DFT results

We ran RPBE//rev-vdW-DF2 on the reaction Al(CH3)Cl2* → AlCl2* + CH3* on Rh(111) (remark: this method puts whole depositions too far uphill) and found that its ΔE_r (each adsorbed species calculated separately) is 0.01 eV.
We ran optB88-vdW//rev-vdW-DF2 on the reaction (CH3)2NNH2* → CH3N(CH2)NH2* + H* on Ru(0001) (remark: not checked against measurements) and found that its ΔE_r (each adsorbed species calculated separately) is -0.39 eV.
When the elementary step CH₃CCHC(CH)O* + * → CH₃CCHC(C)O* + H* on Mo(321) is calculated with rev-vdW-DF2 (remark: not checked against measurements), the ΔE_r (each adsorbed species calculated separately) is -0.62 eV.
When the elementary step W(C₂H₅)F₂* + * → W(C₂H₅)F* + F* on W(110) is calculated with rev-vdW-DF2 (remark: this method puts whole depositions too far uphill), the ΔE_r (each adsorbed species calculated separately) is -0.07 eV.
We ran ωB97M-V//r2SCAN+rVV10 on the reaction MoO2Br* + H2 → MoHOBr(OH)* on non-crystalline SiO₂ with 4.1 OH nm⁻², on which O-H* + MoO₂Br₂ → O-MoO₂Br* + HBr has taken place (1.45 nm² cell) (remark: not checked against measurements; one patch of a glass that a learned potential made; the slab has a lower form) and found that its reaction energy before product desorption, relative to the separated reactants is -0.17 eV.
We ran optB88-vdW//rev-vdW-DF2 on the reaction Ir(Cp)* → Ir(cyclo[CCHCHCHCH])* + H* on Ir(211) (remark: this method puts whole depositions too far uphill) and found that its ΔE_r (each adsorbed species calculated separately) is -0.08 eV.
We ran r2SCAN+rVV10//rev-vdW-DF2 on the reaction W(C6H6)* → W(cyclo[CCHCHCHCHCH])* + H* on Si-terminated tetragonal WSi2(112) (remark: this method puts whole depositions too far uphill) and found that its ΔE_r (each adsorbed species calculated separately) is -0.38 eV.
We ran r2SCAN+rVV10//rev-vdW-DF2 on the reaction Al(CH3)I* → AlI* + CH3* on Al-terminated γ-TiAl(110) (remark: this method puts whole depositions too far uphill; the slab's lower magnetic state isn't used) and found that its ΔE_r (each adsorbed species calculated separately) is 0.39 eV.
When the reaction SiH2I2* → SiH2I* + I* on Ni/Si-terminated NiSi(111) precovered with 2.6 Si per nm² (1.16 nm² cell) is calculated with rev-vdW-DF2 (remark: not checked against measurements), the ΔE_r (each adsorbed species calculated separately) is -0.91 eV.
When dissociation of adsorbed SiHCl into SiH* and Cl* on Si-terminated Mo₅Si₃(110) is calculated with r2SCAN+rVV10//rev-vdW-DF2 (remark: not checked against measurements), the ΔE_r (each adsorbed species calculated separately) is -0.42 eV.
When the reaction Ti(NH3)Br4* → Ti(HBr)(NH2)Br3* on N/Ti-terminated TiN(100) is calculated with optB88-vdW//rev-vdW-DF2 (remark: this method puts whole depositions too far uphill; a bond is so stretched that an adsorbate may be little more than its pieces), the ΔE_r (each adsorbed species calculated separately) is 1.33 eV.
When the reaction Hf-O + CH3OH → Hf-OCH3 + H-O of one molecule with one Hf-O bond in a-HfO₂ (at one 2.17 Å bond picked as typical, with the attacked Hf bonded to 7 O, and the leaving O to 4 Hf at angles of 101°, 106° and 130° to the bond) is calculated with rev-vdW-DF2 on r2SCAN+rVV10 geometries (remark: the same calculation in r2SCAN+rVV10 missed its lab check on reaction energies; a learned potential made the glass; other bonds change too; the search is unsure in glasses with a metal; the attacked bond doesn't fully break), the overall reaction energy from the free gas molecule and guest-free glass to the product (negative if downhill) is 3.12 eV.
When the reaction Mo((CH3)3CN)* → Mo(CH3C(CH2)(CH3)N)* + H* on Si-terminated tetragonal MoSi2(112) is calculated with r2SCAN+rVV10//rev-vdW-DF2 (remark: this method puts whole depositions too far uphill), the ΔE_r (each adsorbed species calculated separately) is -0.06 eV.